Co5Ni2Sn6Sb (P6/mmm), no spin
functional: r2SCAN meta-GGA
volume: 16.7 Å³/atom

Ni2CuZn2Ga (P4/mmm), (111) surface, no spin
functional: r2SCAN meta-GGA
surface energy: 1.53 J/m2

orthorhombic CsLi4AlAs2S (Ibam, No. 72)
functional: r2SCAN+rVV10
net magnetic moment: 0.00 μB/atom

monoclinic ordered Mg0.5Cd0.5As2 (10-2) (Pc, No. 7)
functional: r2SCAN meta-GGA
surface energy: 0.53 J/m2